DFT results

Crystal  Case  Method  Remark  Piezoelectric coupling coefficient k_t^2 [%]
Be/Ge co-substituted wurtzite GaN with cation-site fractions of 25% Be and 25% Ge  stress-free, one quasi-random Ga24Be12Ge12N48 cell  LDA  not checked against measurements  0.9
wurtzite GaN with Zn on 8.33% of the cation sites and Hf on 8.33% of the cation sites  (0001) film at +2% biaxial strain, one quasi-random Ga40Zn4Hf4N48 cell  r2SCAN  not checked against measurements  5.6
arsenic-substituted AlN in the wurtzite structure at an anion-site concentration of 2.08%  stress-free, Al48N47As cell  HSE06  the same calculation in r2SCAN+rVV10 missed its lab check  7.1